DFT (r2SCAN) predicts that cleavage through a sheet of Nb on Ti sites in the (100) plane of TiN [Fm-3m] (2.79 Nb per nm² or 1 per 4 primitive cells of the plane, neutral cell, cut between atomic planes 2.12 Å apart, with Ti and N outermost on both sides) (remark: not checked against measurements) has a change in the rigid work of separation per Nb atom (from the pure crystal's) of 0.01 eV, a peak traction (in rigid separation) of 32.5 GPa and a relative change in the peak traction (from the pure crystal's) of 1.4 %.

PBEsol ΔSCF on r2SCAN+rVV10 geometries predicts that a Si atom (in H3O2Si; bonded to 2 H and O, and to O of the surface) of the adsorbed product of the step O-SiH3* + H2O2 → O-SiH2(OOH)* + H2 (earlier: SiH3(NiPr2) binds at O-H and loses NiPr2 as HNiPr2) on α-cristobalite SiO2(101) surface with 4.9 single silanol groups per nm² (coverage 0.61 per nm²) (remark: not checked against measurements; the product may have lower forms) has a core-level Si 2p3/2 binding-energy shift (relative to Si bonded to 3 H and N in gaseous SiH3(NiPr2)) of 1.27 eV.